Computed values

cubic LiZnN (space group F-43m, cubic) | DFT (r2SCAN) | atomisation energy per atom: 2.99 eV per atom
orthorhombic Ag2Nb(S2)(P2S6) (space group Pnma, orthorhombic) | r²SCAN+rVV10 | atomisation energy per atom: 3.93 eV per atom
β-HfB2O5 | DFT (r2SCAN) | atomisation energy per atom: 7.16 eV per atom
C15 YIr2 (space group Fd-3m, cubic), with r2SCAN cell and atomic positions | RPA | atomisation energy per atom: 7.06 eV per atom
LBO (LiB3O5), with r2SCAN cell and atomic positions | diffusion Monte Carlo | atomisation energy per atom: 6.41 eV per atom
Cr2GaC (space group P63/mmc) | r²SCAN+rVV10 | atomisation energy per atom: 4.68 eV per atom
rutile TiO2 (space group P42/mnm), on the r2SCAN structure | RPA | atomisation energy per atom: 6.36 eV per atom; vs lab value: cohesive energy = 6.6 eV per atom (rutile)
vysotskite (PdS) (space group P4_2/m, tetragonal) | DFT (r2SCAN) | atomisation energy per atom: 3.98 eV per atom; vs lab value: cohesive energy = 724 kJ/mol (heats of formation)
tetragonal Pb2MnO4 (space group P-42_1c, tetragonal) | DFT (r2SCAN) | atomisation energy per atom: 4.50 eV per atom
antifluorite Rb2S (space group Fm-3m, cubic) | DFT (r2SCAN) | atomisation energy per atom: 2.69 eV per atom; vs lab value: cohesive energy = 2.75 eV per atom (heats of formation)
half-Heusler TiCoSb | DFT (r2SCAN) | atomisation energy per atom: 4.64 eV per atom
cubic Hf3N4 (space group I-43d, cubic) | r²SCAN+rVV10 | atomisation energy per atom: 7.49 eV per atom
tetragonal Hf3Si2 (space group P4/mbm, tetragonal), with r2SCAN cell and atomic positions | RPA | atomisation energy per atom: 6.33 eV per atom
trigonal Cs3Sb2Br9 (space group P-3m1, trigonal) | DFT (r2SCAN) | atomisation energy per atom: 2.72 eV per atom
tetragonal CsAuCl3 perovskite (space group I4/mmm) | r²SCAN+rVV10 | atomisation energy per atom: 3.03 eV per atom
monoclinic InBr3 (space group C2/m, monoclinic) | r²SCAN+rVV10 | atomisation energy per atom: 2.78 eV per atom; vs lab value: cohesive energy = 2.59 eV per atom (heats of formation)
zinc-blende GaP, with r2SCAN cell and atomic positions | diffusion Monte Carlo | atomisation energy per atom: 3.66 eV per atom; vs lab value: cohesive energy = 165.6 kcal/mol, or 3.591 eV per atom (298 K)
GaCl3 (space group C2/m) | DFT (r2SCAN) | atomisation energy per atom: 3.00 eV per atom; vs lab value: GaCl3 (phase not stated): cohesive energy = 2.97 eV per atom (heats of formation)
CsCl-type LaAg (space group Pm-3m, cubic) | r²SCAN+rVV10 | atomisation energy per atom: 3.94 eV per atom
rutile RuO2 | DFT (r2SCAN) | atomisation energy per atom: 5.19 eV per atom; vs lab value: cohesive energy = 5.02 eV per atom (heats of formation)
hexagonal Mo5Ge3 (space group P6_3/mcm, hexagonal), with r2SCAN cell and atomic positions | RPA | atomisation energy per atom: 5.47 eV per atom
monoclinic Ba2TiO4 | DFT (r2SCAN) | atomisation energy per atom: 6.16 eV per atom
rhombohedral TiF3 | r²SCAN+rVV10 | atomisation energy per atom: 5.56 eV per atom; vs lab value: cohesive energy = 5.36 eV per atom (heats of formation)
D88 Ti5Si3 | DFT (r2SCAN) | atomisation energy per atom: 5.47 eV per atom